Simulation summary

crystal & symmetry & system & method & remark & surface energy [J/m2] & observed \\
\hline
Ca$_2$GaSb & Amm2 & (010) surface plane, t$_{film}$ = 4.6 Å & PBE+D4 & doubtful: it includes the strain energy of another functional's geometry & 0.9 & - \\
E-phase TiNiSi & - & (001) surface plane, t$_{film}$ = 7.0 Å & PBE & - & 2.6 & - \\
tantalum(V) oxide & Pmmn & (010) surface plane, t$_{film}$ = 6.6 Å & PBEsol & doubtful: it includes the strain energy of another functional's geometry & 0.9 & - \\
Fe & Fm-3m & (001) surface, 8.5 Å film & PET-OMat-S (machine-learned potential) & - & 2.6 & Fe (α (bcc), Im-3m): mean surface energy 2.2 J/m² \\
SnOS & P2$_1$3 & (001) surface plane, t$_{film}$ = 8.6 Å & MACE-MPA-0+D3(BJ) (machine-learned potential) & - & 1.2 & - \\
fcc gold & - & (311) surface plane, t$_{film}$ = 6.2 Å & PBE & doubtful: it includes the strain energy of another functional's geometry & 0.9 & Au (Fm-3m): mean surface energy 1.41 J/m² (near melting point) \\
rutile MnF2 & P42/mnm & (001) surface, 9.9 Å film & PBEsol & not the ground state & 0.6 & - \\
SnSi2CGe2 & P3m1 & (11-20) surface, 5.7 Å film & PBEsol+D3(BJ) & doubtful: it includes the strain energy of another functional's geometry & 1.4 & - \\